DFT results

Compound & Symmetry & Theory & Remark & Result & measured \\
\hline
VSbO$_{5}$ & P4/nmm & PET-OMat-S+D3(BJ) (machine-learned potential) & without LO-TO splitting & highest-frequency Γ mode without LO–TO splitting 934 1/cm & - \\
Rb2MnF4 & I4/mmm & HSE06 & not the ground state & crystallographic density D$_{x}$ 3.955 g/cm³; average nearest-neighbor distance 2.318 angstrom; cell parameter a 4.264 angstrom; c-axis lattice parameter 13.94 angstrom; average distance from the Mn site to its 6 nearest neighbors 2.126 angstrom & density 3.987 g/cm³ (K2NiF4 type, X-ray density), a = 4.23 Å (K2NiF4 type, single crystal, 300 K, X-ray diffraction) \\